First-principles data

HfS$_{2}$Se$_{4}$W$_{2}$ (P3m1, no. 156) was studied in r2SCAN+rVV10, where its density ρ equals 8.087 g/cc, its average nearest-neighbor distance ⟨d$_{NN}$⟩ equals 2.525 Å, its lattice constant a equals 3.458 Å, its c-axis length equals 18.36 Å and its mean bond length between the W site and its 6 nearest neighbours equals 2.531 Å.
Within r2SCAN, CoPt3 (Pm-3m) (-1.5% biaxial strain in the (001) plane) is found to have a density ρ of 18.70 g/cc, an average nearest-neighbor distance ⟨d$_{NN}$⟩ of 2.696 Å, a shortest center-to-vertex distance in the Co coordination polyhedron of 2.696 Å, a maximum first-shell Co–neighbour separation r$_{max}$ of 2.740 Å and an ε$_{⊥}$ (normal to the (001) plane) of 1.689 %.
Within HSE06, AgInSnTe3Se (P1) is found to have a density ρ of 5.638 g/cc, an average nearest-neighbor distance ⟨d$_{NN}$⟩ of 2.683 Å, a lattice constant a of 6.227 Å, a b-axis lattice constant of 6.279 Å, a c-axis length of 7.426 Å and a mean separation ⟨d⟩ between tellurium and its 3 closest neighbors of 2.800 Å.
NZr$_{4}$ (Cmmm, no. 65) was studied in r2SCAN, where its density ρ equals 6.419 g/cc, its average nearest-neighbor distance ⟨d$_{NN}$⟩ equals 2.251 Å, its lattice constant a equals 7.588 Å, its b-axis lattice constant equals 7.791 Å, its c-axis length equals 3.316 Å and its d$_{avg}$ (Zr site to first-shell neighbours) equals 2.256 Å.
Within r2SCAN, Cl$_{6}$K$_{2}$PbSn (R3, no. 146) is found to have a density ρ of 3.114 g/cc, an average nearest-neighbor distance ⟨d$_{NN}$⟩ of 2.804 Å, a lattice constant a of 7.826 Å, a c-axis length of 18.60 Å and a mean bond length between the K site and its 6 nearest neighbours of 3.175 Å.
Within PBEsol, Ge$_{5}$Sn (P2$_{1}$, no. 4) is found to have a density ρ of 6.112 g/cc, an average nearest-neighbor distance ⟨d$_{NN}$⟩ of 2.520 Å, a lattice constant a of 6.037 Å, a b-axis lattice constant of 7.104 Å, a c-axis length of 6.105 Å and a lattice angle β of the conventional cell of 90.43 deg.
Within r2SCAN+rVV10, SSe$_{7}$WZr$_{3}$ (Pm, no. 6) is found to have a density ρ of 6.040 g/cc, an average nearest-neighbor distance ⟨d$_{NN}$⟩ of 2.599 Å, a lattice constant a of 6.226 Å, a b-axis lattice constant of 3.560 Å, a c-axis length of 12.93 Å and a lattice angle β of the conventional cell of 90.28 deg.
CuLuNO (P4/mmm, no. 123) was studied in r2SCAN, where its density ρ equals 9.592 g/cc, its average nearest-neighbor distance ⟨d$_{NN}$⟩ equals 2.141 Å, its lattice constant a equals 3.295 Å, its c-axis length equals 4.282 Å and its mean bond length between the Cu site and its 6 nearest neighbours equals 2.267 Å.